Relaxed structures from a DFT study of an O vacancy near the interface of SiO2 on relaxed Si0.25Ge0.75(001)

They can include metastable forms and reference structures, such as a clean host or a free molecule. Learned potentials proposed many of the starting structures, and made any amorphous part.

A periodic cell (Ge70H4O71Si66, charge -1, net moment 1 μB), relaxed in r2SCAN:
211
Lattice="11.2212 0 0 0 11.2212 0 0.0683 0.5976 30.4881" pbc="T T T"
O 10.55 5.545 0.064
O 11.13 0.311 0.337
O 5.355 9.282 0.449
O 3.561 11.116 0.43
Ge 6.668 1.161 0.501
Ge 1.655 7.404 0.456
Si 4.793 4.783 0.712
Si 6.671 6.358 0.69
Si 0.96 1.474 0.829
Si 10.082 10.364 0.829
Si 9.628 4.477 0.877
Si 5.883 8.348 1.695
Si 2.757 0.364 1.819
Ge 2.9 5.8 1.846
Ge 5.674 2.922 1.937
Ge 0.102 8.634 1.945
Ge 8.342 0.18 2.027
Ge 11.04 3.033 2.106
Ge 8.303 5.744 2.297
Ge 4.168 1.595 3.324
Ge 1.452 4.403 3.32
Ge 4.297 7.25 3.26
Ge 7.042 9.806 3.304
Ge 1.583 10.013 3.304
Ge 9.858 7.266 3.4
Ge 9.702 1.594 3.516
Ge 7.016 4.19 3.581
Ge 0.039 0.136 4.729
Si 2.827 3.009 4.74
Si 2.921 8.614 4.728
Ge 5.59 11.302 4.675
Ge 5.568 5.743 4.773
Ge 0.032 5.787 4.759
Si 8.479 8.612 4.804
Si 8.436 2.943 4.986
Ge 1.439 1.598 6.117
Ge 1.474 7.228 6.106
Ge 7.066 7.167 6.123
Si 4.233 9.972 6.141
Si 9.856 9.983 6.149
Ge 6.99 1.49 6.181
Si 4.173 4.366 6.155
Si 9.862 4.39 6.189
Ge 2.851 0.162 7.532
Ge 0.033 2.996 7.543
Ge 5.586 2.971 7.544
Ge 2.827 5.782 7.543
Ge 0.029 8.605 7.544
Ge 5.646 8.599 7.513
Ge 8.464 5.779 7.572
Ge 8.471 11.353 7.561
Ge 4.201 1.59 9.005
Ge 9.845 1.595 8.967
Ge 7.048 4.35 8.975
Ge 1.436 4.373 8.979
Ge 4.238 7.208 8.95
Ge 9.834 7.221 9.004
Ge 1.453 9.983 8.987
Ge 7.061 9.956 8.973
Si 2.831 3.015 10.383
Si 8.477 2.991 10.359
Ge 5.612 5.772 10.369
Ge 11.23 5.764 10.38
Si 2.875 8.601 10.36
Si 8.443 8.62 10.392
Ge 0.035 11.409 10.388
Ge 5.651 11.382 10.373
Si 4.181 4.398 11.75
Si 9.832 4.357 11.744
Ge 1.488 7.17 11.73
Si 4.249 9.975 11.729
Si 9.815 10.022 11.726
Ge 1.458 1.637 11.799
Ge 7.093 1.606 11.751
Ge 7.041 7.202 11.758
Ge 11.228 8.598 13.009
Ge 5.626 3.043 13.073
Ge 8.452 5.746 13.122
Ge 2.927 11.407 13.125
Ge 11.248 3.064 13.205
Ge 2.816 5.735 13.24
Ge 5.59 8.591 13.17
Ge 8.509 11.443 13.201
Ge 1.424 9.977 14.391
Ge 9.91 7.158 14.462
Ge 7.088 9.961 14.538
Ge 4.341 1.636 14.558
Ge 6.976 4.414 14.562
Ge 9.852 1.722 14.689
Ge 4.168 7.207 14.658
Ge 1.397 4.373 14.793
Si 8.549 8.559 15.82
Si 2.674 8.618 15.927
Ge 0.116 11.397 15.898
Si 2.889 2.888 16.047
Si 8.364 3.147 16.044
Ge 5.786 11.411 15.97
Ge 5.66 5.866 16.068
Ge 11.156 5.915 16.203
Si 10.336 9.556 17.002
Ge 3.809 10.394 17.012
Si 2.068 0.853 17.112
Si 7.48 7.008 17.226
Si 4.346 4.292 17.337
Si 0.818 7.928 17.266
Si 7.22 1.579 17.367
Ge 9.089 5.079 17.388
O 8.406 0.912 18.329
O 3.485 5.15 18.499
H 4.038 10.046 18.48
Si 5.555 2.674 18.559
O 7.028 7.856 18.593
O 9.975 9.978 18.553
O 1.875 0.782 18.779
O 0.93 7.924 18.944
O 4.368 1.649 19.076
Si 9.028 11.019 19.325
O 1.075 5.446 19.548
O 2.189 3.126 19.589
Si 2.87 1.676 19.687
Si 2.473 4.689 19.674
Si 9.415 5.013 19.747
O 6.219 3.275 19.915
Si 6.924 8.783 19.909
O 7.772 10.159 19.887
O 10.044 6.521 20.005
Si 0.41 6.841 20.021
O 5.385 9.234 20.249
H 10.297 3.949 20.27
O 9.956 0.517 20.47
O 8.069 4.965 20.656
Si 6.651 4.329 21.034
O 5.568 5.525 21.089
O 2.995 1.251 21.232
O 3.03 4.972 21.16
O 7.436 7.894 21.166
O 3.801 7.46 21.342
O 0.802 7.237 21.543
Si 4.497 8.901 21.57
Si 4.163 5.94 21.744
O 3.339 9.966 21.903
Si 10.56 11.353 21.931
O 9.924 9.89 22.192
O 0.953 11.221 22.162
Si 2.574 11.346 22.297
O 6.72 3.508 22.414
Si 6.979 7.927 22.706
O 5.564 8.739 22.808
O 10.001 1.195 23.012
Si 0.535 6.941 23.107
O 4.168 5.762 23.348
O 6.839 6.43 23.283
O 11.041 5.513 23.371
O 8.107 8.619 23.606
Si 9.625 9.121 23.569
O 3.102 0.559 23.777
O 10.752 8.007 23.767
Si 6.565 3.003 23.929
O 1.926 7.016 23.913
O 5.202 2.163 24.111
O 9.848 3.457 24.242
Si 9.364 1.939 24.293
O 7.75 1.952 24.259
Si 3.205 6.273 24.541
Si 10.157 4.974 24.617
Si 7.19 5.858 24.755
O 9.704 10.121 24.795
Si 4.058 1.308 24.863
O 6.621 4.337 24.874
O 8.8 5.816 24.865
O 2.785 4.974 25.388
O 3.981 7.338 25.468
O 9.845 1.27 25.695
O 3.158 2.377 25.675
O 6.559 6.899 25.84
O 4.721 11.499 25.942
O 10.992 5.047 25.991
Si 10.251 10.959 26.017
O 0.64 10.806 26.142
Si 3.215 3.81 26.409
Si 5.203 7.527 26.511
O 5.233 9.099 26.927
O 4.662 4.111 27.062
Si 4.505 10.529 27.238
O 2.902 10.361 27.413
O 9.589 10.35 27.365
Si 1.438 10.999 27.544
O 2.199 3.805 27.639
Si 10.732 5.03 27.58
O 4.952 6.637 27.839
O 1.372 1.346 27.88
O 9.221 5.527 27.912
O 10.954 3.521 28.171
Si 5.223 5.079 28.227
O 0.565 6.079 28.239
O 6.795 4.711 28.321
Si 1.193 2.844 28.429
O 5.039 11.159 28.648
Si 10.284 9.745 28.698
O 0.629 10.198 28.693
O 10.315 8.14 28.823
Si 8.067 5.394 29.039
Si 0.159 7.069 29.467
H 7.408 2.298 29.732
O 4.515 4.854 29.661
O 7.533 6.801 29.693
O 9.48 10.366 29.945
O 1.573 2.853 29.987
O 8.664 4.448 30.231
Si 5.092 11.332 30.29
H 2.727 9.017 30.399

A periodic cell (Ge70H4O71Si66, charge -2), relaxed in r2SCAN:
211
Lattice="11.2212 0 0 0 11.2212 0 0.0683 0.5976 30.4881" pbc="T T T"
O 10.55 5.546 0.067
O 11.139 0.296 0.343
O 5.355 9.273 0.435
O 3.56 11.108 0.415
Ge 6.669 1.142 0.503
Ge 1.667 7.403 0.509
Si 4.814 4.813 0.732
Si 6.685 6.374 0.719
Si 0.968 1.467 0.812
Si 10.087 10.356 0.849
Si 9.625 4.476 0.878
Si 5.888 8.354 1.699
Si 2.764 0.36 1.81
Ge 5.677 2.92 1.918
Ge 2.917 5.792 1.878
Ge 8.345 0.168 2.036
Ge 0.098 8.633 1.97
Ge 11.045 3.024 2.093
Ge 8.313 5.736 2.316
Ge 4.175 1.591 3.321
Ge 1.453 4.383 3.332
Ge 4.312 7.249 3.278
Ge 7.046 9.792 3.318
Ge 1.59 10.012 3.313
Ge 9.864 7.255 3.428
Ge 9.714 1.585 3.518
Ge 7.014 4.176 3.583
Ge 0.041 0.126 4.739
Si 2.83 2.995 4.744
Si 2.925 8.605 4.742
Ge 5.594 11.293 4.678
Ge 5.574 5.728 4.782
Ge 0.042 5.764 4.775
Si 8.478 8.595 4.821
Si 8.443 2.926 4.989
Ge 1.451 1.575 6.133
Ge 1.484 7.208 6.117
Ge 7 1.468 6.189
Si 4.179 4.344 6.162
Si 9.877 4.356 6.207
Ge 7.073 7.14 6.152
Si 4.245 9.953 6.158
Si 9.861 9.961 6.159
Ge 5.654 8.581 7.532
Ge 5.594 2.943 7.556
Ge 0.047 2.967 7.566
Ge 8.481 5.74 7.591
Ge 2.838 5.76 7.558
Ge 0.035 8.575 7.559
Ge 2.861 11.349 7.552
Ge 8.479 11.329 7.577
Ge 4.217 1.554 9.024
Ge 9.859 1.558 8.995
Ge 1.454 4.344 9.005
Ge 7.068 4.303 8.997
Ge 4.249 7.181 8.977
Ge 9.852 7.176 9.024
Ge 1.469 9.939 9.011
Ge 7.071 9.931 8.998
Si 8.489 2.945 10.394
Si 2.859 2.98 10.404
Ge 0.024 5.727 10.417
Ge 5.639 5.734 10.38
Si 2.883 8.566 10.399
Si 8.453 8.569 10.398
Ge 0.05 11.356 10.411
Ge 5.658 11.354 10.41
Si 9.836 9.939 11.739
Ge 1.478 1.593 11.805
Ge 7.111 1.56 11.81
Si 4.235 4.348 11.772
Si 9.837 4.315 11.776
Ge 1.506 7.124 11.783
Ge 7.05 7.168 11.778
Si 4.26 9.936 11.771
Ge 11.217 8.525 13.08
Ge 0.045 3.006 13.212
Ge 5.666 3.021 13.153
Ge 8.444 5.705 13.152
Ge 5.617 8.553 13.209
Ge 8.516 11.328 13.204
Ge 2.928 11.366 13.156
Ge 2.896 5.698 13.252
Ge 1.421 9.929 14.431
Ge 4.363 1.577 14.594
Ge 9.877 1.585 14.635
Ge 9.878 7.071 14.55
Ge 7.126 9.866 14.624
Ge 1.478 4.316 14.741
Ge 7.005 4.417 14.669
Ge 4.227 7.164 14.72
Si 2.689 8.572 15.946
Si 8.421 2.993 15.951
Si 8.555 8.444 15.985
Ge 0.108 11.319 15.959
Ge 5.787 11.337 16.013
Si 2.91 2.845 16.06
Ge 0.056 5.818 16.136
Ge 5.704 5.873 16.24
Ge 3.791 10.354 17.049
Si 2.059 0.829 17.139
Si 10.337 9.489 17.118
Si 7.215 1.561 17.348
Si 0.847 7.845 17.269
Si 4.269 4.293 17.406
Ge 9.759 4.333 17.423
Si 7.302 7.232 17.616
H 10.662 3.333 18.169
O 8.421 0.928 18.317
O 3.263 5.099 18.498
O 6.603 8.452 18.54
H 3.992 9.997 18.521
Si 5.534 2.662 18.557
O 9.909 9.953 18.657
O 1.853 0.802 18.807
O 1.037 7.715 18.929
O 4.36 1.595 19.016
Si 8.676 5.806 18.996
Si 9.027 11.094 19.376
O 0.809 5.229 19.632
Si 2.91 1.611 19.724
Si 2.312 4.655 19.734
O 9.871 6.708 19.698
O 2.253 3.069 19.843
Si 0.247 6.724 19.935
O 6.195 3.142 19.97
Si 6.708 9.149 19.987
O 7.739 10.384 20.074
O 7.959 5.061 20.291
O 9.986 0.62 20.479
O 5.253 9.682 20.507
Si 6.658 4.341 20.92
O 5.467 5.43 21.011
O 7.186 8.01 21.057
O 3.144 1.056 21.213
O 2.867 5.179 21.157
O 3.917 7.541 21.267
O 0.565 7.158 21.465
Si 4.131 5.998 21.688
Si 4.421 9.002 21.727
Si 10.551 11.454 21.95
O 3.147 9.863 22.192
O 9.992 9.957 22.183
O 0.936 11.405 22.211
O 6.914 3.634 22.355
Si 2.548 11.361 22.382
Si 6.916 7.979 22.649
O 5.511 8.765 22.934
O 9.934 1.25 23.041
Si 0.454 6.911 23.047
O 6.866 6.456 23.165
O 4.169 5.839 23.301
O 10.98 5.491 23.379
O 8.107 8.662 23.456
Si 9.625 9.149 23.52
O 10.719 8.005 23.737
O 3.084 0.659 23.822
Si 6.569 3.087 23.835
O 1.889 7.012 23.775
O 5.185 2.258 23.962
O 7.696 2.01 24.261
Si 9.305 1.964 24.341
O 9.822 3.469 24.375
Si 3.163 6.321 24.476
Si 10.113 5.008 24.654
Si 7.147 5.913 24.669
Si 4.102 1.418 24.833
O 6.553 4.406 24.797
O 9.638 10.097 24.789
O 8.748 5.852 24.857
O 2.745 5.032 25.341
O 3.893 7.397 25.432
O 9.741 1.238 25.723
O 3.224 2.48 25.665
O 6.486 6.982 25.703
O 4.797 11.629 25.915
O 10.975 5.16 26.002
Si 10.193 10.934 26.01
O 0.588 10.821 26.084
Si 3.213 3.909 26.396
Si 5.156 7.608 26.427
O 5.21 9.185 26.807
O 4.647 4.258 27.041
Si 4.511 10.615 27.172
O 2.899 10.468 27.281
O 9.575 10.31 27.366
Si 1.418 11.05 27.464
O 2.196 3.85 27.622
Si 10.736 5.092 27.594
O 1.329 1.4 27.779
O 4.978 6.757 27.791
O 9.229 5.59 27.927
O 10.947 3.567 28.143
Si 5.229 5.203 28.215
O 6.794 4.8 28.293
O 0.594 6.101 28.265
Si 1.181 2.876 28.392
O 0.651 10.239 28.635
O 5.019 11.16 28.624
Si 10.313 9.754 28.7
O 10.361 8.155 28.84
Si 8.069 5.444 29.048
Si 0.19 7.082 29.504
O 4.522 4.978 29.645
H 7.418 2.276 29.733
O 7.545 6.844 29.715
O 1.565 2.826 29.946
O 9.509 10.374 29.942
O 8.654 4.469 30.22
Si 5.092 11.323 30.274
H 2.723 9.022 30.43

A periodic cell (Ge70H4O71Si66), relaxed in r2SCAN:
211
Lattice="11.2212 0 0 0 11.2212 0 0.0683 0.5976 30.4881" pbc="T T T"
O 10.556 5.555 0.069
O 11.152 0.327 0.347
O 5.37 9.3 0.444
O 3.578 11.134 0.42
Ge 6.682 1.174 0.491
Ge 1.663 7.411 0.456
Si 4.791 4.794 0.71
Si 6.672 6.376 0.7
Si 0.978 1.497 0.832
Si 10.105 10.381 0.843
Si 9.625 4.492 0.876
Si 5.882 8.369 1.698
Si 2.776 0.377 1.811
Ge 5.684 2.932 1.932
Ge 2.904 5.811 1.854
Ge 8.352 0.194 2.028
Ge 0.119 8.644 1.956
Ge 11.043 3.046 2.11
Ge 8.309 5.759 2.304
Ge 4.183 1.603 3.323
Ge 1.457 4.414 3.325
Ge 4.3 7.264 3.267
Ge 7.05 9.821 3.306
Ge 1.601 10.026 3.307
Ge 9.866 7.276 3.405
Ge 9.709 1.604 3.521
Ge 7.024 4.199 3.581
Ge 0.049 0.141 4.731
Si 2.834 3.012 4.742
Si 2.928 8.626 4.738
Ge 5.597 11.31 4.681
Ge 0.034 5.796 4.769
Ge 5.575 5.751 4.777
Si 8.485 8.62 4.808
Si 8.441 2.952 4.99
Ge 1.444 1.603 6.12
Ge 1.479 7.234 6.115
Ge 7.071 7.176 6.126
Si 4.241 9.98 6.149
Ge 6.999 1.497 6.185
Si 4.18 4.372 6.159
Si 9.864 4.397 6.198
Si 9.864 9.989 6.154
Ge 2.855 0.169 7.534
Ge 5.59 2.973 7.545
Ge 0.035 8.611 7.549
Ge 5.647 8.6 7.524
Ge 0.037 2.997 7.552
Ge 2.829 5.784 7.551
Ge 8.465 5.785 7.575
Ge 8.476 11.355 7.566
Ge 4.207 1.592 9.005
Ge 9.849 1.594 8.975
Ge 1.443 4.373 8.987
Ge 7.048 4.354 8.974
Ge 4.236 7.209 8.96
Ge 9.843 7.22 9.003
Ge 1.46 9.99 8.989
Ge 7.07 9.955 8.98
Si 2.839 3.013 10.388
Si 8.475 2.992 10.359
Ge 5.612 5.773 10.376
Ge 11.231 5.757 10.389
Si 2.87 8.6 10.371
Si 8.447 8.61 10.399
Ge 0.035 11.403 10.399
Ge 5.656 11.381 10.373
Ge 1.475 7.172 11.742
Si 4.256 9.976 11.731
Si 9.82 10.007 11.735
Ge 1.464 1.634 11.799
Ge 7.087 1.613 11.75
Si 4.194 4.39 11.759
Si 9.822 4.354 11.754
Ge 7.041 7.195 11.772
Ge 11.206 8.575 13.048
Ge 5.64 3.048 13.104
Ge 8.438 5.73 13.143
Ge 2.937 11.41 13.124
Ge 11.233 3.047 13.208
Ge 2.83 5.742 13.229
Ge 5.598 8.597 13.181
Ge 8.496 11.427 13.177
Ge 1.447 9.963 14.375
Ge 9.858 7.141 14.508
Ge 7.112 9.96 14.546
Ge 4.348 1.632 14.572
Ge 6.984 4.41 14.621
Ge 9.845 1.669 14.663
Ge 1.419 4.362 14.749
Ge 4.197 7.184 14.658
Si 8.483 8.514 15.899
Si 2.712 8.614 15.915
Ge 0.127 11.371 15.867
Si 2.878 2.887 16.038
Si 8.356 3.044 16.026
Ge 5.774 11.383 15.988
Ge 5.679 5.886 16.135
Ge 11.223 5.9 16.129
Si 10.337 9.54 16.984
Ge 3.814 10.382 17.042
Si 2.055 0.851 17.103
Si 0.859 7.9 17.238
Si 6.636 7.864 17.233
Si 7.165 1.553 17.413
Si 4.242 4.353 17.36
Ge 9.523 4.643 17.446
O 8.32 0.882 18.413
H 10.305 3.766 18.447
O 3.254 5.196 18.435
O 10.069 10.047 18.526
H 4.027 10.063 18.519
Si 5.489 2.732 18.58
O 1.843 0.791 18.764
O 7.472 7.361 18.931
O 1.012 7.863 18.908
O 4.303 1.724 19.125
Si 8.614 6.06 19.246
Si 9.056 10.992 19.333
O 2.064 3.149 19.568
O 0.838 5.406 19.64
Si 2.785 1.721 19.693
Si 2.292 4.721 19.655
O 9.904 6.88 19.784
O 7.867 9.998 19.834
O 6.227 3.32 19.907
Si 0.294 6.888 19.985
Si 7.065 8.633 20.025
O 5.496 9.009 20.231
O 9.948 0.468 20.512
O 7.997 5.16 20.452
Si 6.649 4.421 20.985
O 2.947 5.022 21.097
O 5.509 5.567 21.062
O 2.873 1.315 21.242
O 3.735 7.487 21.387
O 7.573 7.902 21.366
O 0.62 7.272 21.523
Si 4.528 8.88 21.551
Si 4.091 5.948 21.723
O 3.443 10.044 21.775
Si 10.567 11.296 21.97
O 0.963 11.088 22.164
O 9.845 9.874 22.258
Si 2.578 11.336 22.271
O 6.833 3.631 22.374
O 5.558 8.765 22.823
Si 6.965 7.947 22.856
O 10.09 1.185 23.041
Si 0.474 6.958 23.105
O 4.107 5.716 23.316
O 11.008 5.523 23.378
O 6.767 6.437 23.359
O 3.126 0.538 23.747
Si 9.584 9.125 23.658
O 1.904 7.032 23.847
O 10.711 8.004 23.827
O 8.061 8.632 23.796
Si 6.596 3.011 23.853
O 5.229 2.155 23.988
O 7.769 1.938 24.152
O 9.842 3.462 24.235
Si 9.381 1.94 24.279
Si 3.168 6.281 24.51
Si 10.138 4.975 24.628
Si 4.093 1.326 24.803
Si 7.162 5.823 24.806
O 9.716 10.16 24.84
O 6.615 4.291 24.87
O 8.772 5.802 24.884
O 2.739 5.009 25.389
O 3.98 7.343 25.416
O 3.209 2.42 25.604
O 9.811 1.308 25.715
O 6.531 6.849 25.902
O 4.748 11.537 25.912
O 10.978 5.049 25.998
Si 10.249 11.011 26.055
O 0.639 10.864 26.157
Si 3.216 3.834 26.38
Si 5.167 7.533 26.505
O 5.223 9.114 26.884
O 4.654 4.16 27.041
Si 4.52 10.556 27.204
O 2.917 10.393 27.383
O 9.599 10.395 27.403
O 2.207 3.795 27.614
Si 10.729 5.037 27.588
Si 1.453 11.02 27.552
O 4.879 6.675 27.849
O 1.391 1.357 27.919
O 9.219 5.541 27.923
O 10.961 3.533 28.184
Si 5.196 5.119 28.223
O 0.568 6.085 28.241
O 6.773 4.768 28.319
Si 1.204 2.863 28.437
O 5.055 11.167 28.628
Si 10.306 9.759 28.713
O 0.656 10.196 28.696
O 10.326 8.152 28.826
Si 8.056 5.425 29.042
Si 0.164 7.076 29.467
H 7.434 2.32 29.733
O 4.503 4.87 29.662
O 7.533 6.834 29.705
O 1.586 2.892 29.997
O 9.506 10.368 29.969
O 8.648 4.475 30.237
Si 5.105 11.344 30.27
H 2.743 9.022 30.411

A periodic cell (Ge70H4O71Si66, charge +1, net moment 1 μB), relaxed in r2SCAN:
211
Lattice="11.2212 0 0 0 11.2212 0 0.0683 0.5976 30.4881" pbc="T T T"
O 10.605 5.561 0.108
O 11.162 0.32 0.373
O 3.594 11.131 0.436
Ge 6.695 1.171 0.486
Ge 1.692 7.427 0.476
O 5.392 9.307 0.453
Si 4.813 4.829 0.706
Si 6.703 6.392 0.728
Si 0.991 1.499 0.808
Si 10.104 10.377 0.831
Si 9.649 4.497 0.873
Si 5.898 8.384 1.713
Si 2.788 0.381 1.814
Ge 5.69 2.937 1.918
Ge 2.924 5.819 1.874
Ge 8.357 0.193 2.035
Ge 0.122 8.642 1.964
Ge 11.061 3.043 2.11
Ge 8.335 5.752 2.323
Ge 4.199 1.606 3.324
Ge 1.475 4.406 3.327
Ge 4.315 7.268 3.283
Ge 7.071 9.82 3.323
Ge 1.603 10.027 3.308
Ge 9.885 7.269 3.418
Ge 9.727 1.598 3.516
Ge 7.034 4.191 3.577
Ge 5.609 11.306 4.698
Ge 0.061 0.134 4.754
Si 2.851 3.003 4.76
Ge 5.591 5.75 4.796
Ge 0.052 5.782 4.788
Si 2.935 8.622 4.754
Si 8.497 8.606 4.834
Si 8.451 2.939 4.999
Ge 1.464 1.588 6.138
Ge 1.499 7.217 6.126
Ge 7.02 1.479 6.196
Si 4.203 4.356 6.172
Si 9.882 4.373 6.205
Ge 7.091 7.157 6.152
Si 4.255 9.967 6.16
Si 9.883 9.971 6.171
Ge 0.053 2.973 7.584
Ge 5.61 2.95 7.573
Ge 2.849 5.763 7.579
Ge 8.486 5.753 7.605
Ge 0.055 8.585 7.579
Ge 5.658 8.582 7.557
Ge 8.488 11.331 7.597
Ge 2.871 11.368 7.566
Ge 4.232 1.561 9.03
Ge 9.867 1.561 9.001
Ge 1.466 4.346 9.012
Ge 7.075 4.315 9.001
Ge 4.253 7.181 8.988
Ge 9.869 7.181 9.024
Ge 7.081 9.934 9.01
Ge 1.482 9.957 9.016
Si 8.492 2.943 10.41
Si 2.865 2.98 10.422
Ge 0.036 5.725 10.439
Ge 5.637 5.737 10.405
Si 2.888 8.566 10.42
Si 8.461 8.568 10.417
Ge 0.049 11.361 10.435
Ge 5.666 11.351 10.432
Ge 1.488 1.59 11.815
Ge 7.112 1.563 11.818
Si 4.233 4.349 11.787
Si 9.847 4.308 11.792
Ge 1.506 7.131 11.798
Ge 7.058 7.163 11.791
Si 4.271 9.933 11.786
Si 9.834 9.943 11.755
Ge 11.215 8.528 13.102
Ge 0.043 2.987 13.239
Ge 5.666 3.019 13.173
Ge 8.448 5.699 13.168
Ge 5.622 8.544 13.236
Ge 8.507 11.319 13.23
Ge 2.933 11.364 13.176
Ge 2.89 5.698 13.274
Ge 1.431 9.926 14.438
Ge 4.363 1.576 14.608
Ge 9.875 7.069 14.553
Ge 7.116 9.868 14.646
Ge 9.87 1.57 14.652
Ge 7.012 4.416 14.68
Ge 4.23 7.154 14.732
Ge 1.473 4.312 14.75
Si 8.425 2.983 15.969
Si 8.541 8.44 15.985
Si 2.703 8.571 15.95
Ge 0.109 11.314 15.963
Ge 5.774 11.335 16.038
Si 2.902 2.843 16.071
Ge 0.045 5.802 16.134
Ge 5.685 5.854 16.252
Si 10.326 9.489 17.122
Ge 3.783 10.351 17.073
Si 2.049 0.835 17.153
Si 0.858 7.823 17.265
Si 7.211 1.551 17.366
Si 4.25 4.289 17.427
Ge 9.769 4.314 17.442
Si 7.273 7.227 17.618
H 10.685 3.31 18.159
O 8.429 0.907 18.293
O 3.238 5.103 18.485
O 6.573 8.437 18.527
H 3.99 9.986 18.538
Si 5.521 2.65 18.584
O 9.906 9.943 18.651
O 1.838 0.796 18.806
O 1.035 7.705 18.911
O 4.335 1.589 18.998
Si 8.665 5.796 19.013
Si 9.02 11.084 19.383
O 0.791 5.23 19.614
O 9.866 6.728 19.639
Si 2.891 1.61 19.737
Si 2.294 4.657 19.736
O 2.238 3.07 19.81
Si 0.239 6.725 19.934
O 6.194 3.142 19.973
Si 6.684 9.14 19.984
O 7.715 10.377 20.038
O 7.947 5.053 20.287
O 9.975 0.617 20.471
O 5.229 9.674 20.487
Si 6.643 4.343 20.941
O 5.453 5.43 20.996
O 7.177 8.007 21.045
O 2.858 5.176 21.149
O 3.135 1.065 21.218
O 3.899 7.542 21.253
O 0.544 7.157 21.455
Si 4.119 6.003 21.687
Si 4.402 9.002 21.722
Si 10.539 11.46 21.955
O 3.131 9.868 22.18
O 9.983 9.96 22.175
O 0.924 11.419 22.205
O 6.902 3.636 22.364
Si 2.534 11.364 22.391
Si 6.909 7.985 22.645
O 5.5 8.767 22.918
O 9.91 1.256 23.034
Si 0.446 6.912 23.046
O 6.865 6.46 23.155
O 4.166 5.846 23.295
O 10.976 5.49 23.372
O 8.096 8.679 23.446
Si 9.618 9.153 23.515
O 10.706 8.004 23.726
O 3.076 0.659 23.827
O 1.885 7.015 23.761
Si 6.559 3.093 23.852
O 5.171 2.27 23.97
O 7.687 2.02 24.277
Si 9.296 1.969 24.344
O 9.82 3.471 24.379
Si 3.16 6.333 24.472
Si 10.107 5.011 24.647
Si 7.145 5.923 24.665
Si 4.09 1.426 24.835
O 6.543 4.42 24.802
O 9.653 10.095 24.788
O 8.745 5.857 24.857
O 2.753 5.048 25.346
O 3.89 7.416 25.423
O 9.745 1.24 25.722
O 3.207 2.482 25.672
O 6.485 6.997 25.697
O 4.787 11.64 25.922
O 10.972 5.17 25.999
Si 10.199 10.94 26.005
O 0.595 10.832 26.106
Si 3.212 3.916 26.39
Si 5.154 7.624 26.415
O 5.206 9.195 26.823
O 4.651 4.247 27.046
Si 4.515 10.628 27.174
O 2.907 10.49 27.333
O 9.577 10.31 27.364
Si 1.42 11.063 27.483
O 2.197 3.869 27.624
Si 10.74 5.11 27.585
O 1.317 1.409 27.822
O 4.979 6.765 27.783
O 9.241 5.627 27.944
O 10.947 3.597 28.167
Si 5.23 5.215 28.194
O 6.796 4.816 28.316
O 0.597 6.126 28.262
Si 1.182 2.901 28.392
O 5.045 11.18 28.632
Si 10.311 9.769 28.694
O 0.651 10.243 28.657
O 10.348 8.173 28.895
Si 8.074 5.469 29.045
Si 0.193 7.094 29.497
O 4.526 4.998 29.64
H 7.465 2.334 29.747
O 7.55 6.866 29.736
O 9.51 10.407 29.943
O 1.573 2.867 29.957
O 8.667 4.504 30.233
Si 5.113 11.343 30.263
H 2.768 9.053 30.456
